According to DFT (LDA), Ag1 Al1 In1 Zr1 (Pmmm, orthorhombic) (on the lattice of ZrZnInAl) has a density of states within about 0.2 eV of the Fermi level of 0.363 states/eV per atom and a mean Fermi velocity of 5.953 10⁵ m/s.